{"compound": "Ga4PAs2Sb", "space_group": "#82", "system": "-3% uniaxial strain along [110]", "method": "hybrid DFT (HSE06)", "lattice constant a [Å]": 5.659, "lattice constant c [Å]": 11.61, "density [g/cm³]": 5.194, "mean distance to the nearest neighbour [Å]": 2.426, "shortest distance from As to its first shell of neighbours [Å]": 2.435, "longest distance from As to its first shell of neighbours [Å]": 2.488}
{"compound": "cesium hexachloroplutonate(IV) (Cs2PuCl6)", "space_group": "#164", "system": "+2.4% biaxial strain in the (11-20) plane", "method": "LDA+U", "magnetic moment [μB per atom]": 0.4}